Calculated properties

compound; space group; theory; remark; magnetic moment per atom [μB/atom]; lab value
LaOsGe2; P2_1/m; r²SCAN; -; 0.00; -
ErCuAs2; P4/nmm; r²SCAN; 4f moments left out; 0.00; -
TiTaSe4; Cm; r2SCAN+rVV10; the magnetic order is undecided; 0.17; -
CuAlTeSe; I2_12_12_1; HSE06+D3; -; 0.00; -
BaPaF7; P2_1/m; r²SCAN; -; 0.00; -
orthorhombic strontium metaplumbate; -; r2SCAN+rVV10; -; 0.00; -
NaHoAl4C4; P-3m1; r²SCAN; 4f moments left out; 0.00; -
C1b MnNiSb; -; r²SCAN; -; 1.35; saturation moment per atom = 1.4 μB (ground state)
cadmium diphosphate; P4_12_12; r²SCAN; -; 0.00; -
CaPtBi; F-43m; r2SCAN+rVV10; -; 0.00; -
ThOCl2; R3m; r2SCAN+rVV10; -; 0.00; -
YCo2B2; I4/mmm; r2SCAN+rVV10; -; 0.00; -
LaRuGe; Cmcm; r²SCAN; -; 0.00; -
ScTcRuSb; F-43m; r²SCAN; -; 0.00; -
MgPdAg4Zn4; R-3m; r²SCAN; -; 0.00; -
NiPtAl2; P2_1; r²SCAN; -; 0.00; -
Cs2CaMgCl6; Fm-3m; r2SCAN+rVV10; -; 0.00; -
BaPtTl; P4/nmm; r²SCAN; -; 0.00; -
thorium(IV) oxide; Fm-3m; r²SCAN; -; 0.00; -
SiB2O5; C2; r²SCAN; -; 0.00; -
Cs2SiSe3; C2/m; r²SCAN; -; 0.00; -
RhF3; R-3c; r2SCAN+rVV10; -; 0.00; -
PbHg(BO3)2; R-3; r2SCAN+rVV10; -; 0.00; -
CsLa5H5S4; R3m; r²SCAN; -; 0.00; -
altaite (lead monotelluride); -; r²SCAN; -; 0.00; -
Co4Zn; P3m1; r²SCAN; -; 0.00; -
RaUO4; R-3m; r2SCAN+rVV10; -; 0.00; -
NbSBr; I-4m2; r²SCAN; -; 0.00; -
PbFCl-type NpOCl; -; r²SCAN; -; 0.00; -
ZrPd2; I4/mmm; r²SCAN; -; 0.00; -
C11b Ti2Pd; -; r2SCAN+rVV10; -; 0.00; -
NbCuB; Cmcm; r²SCAN; -; 0.00; -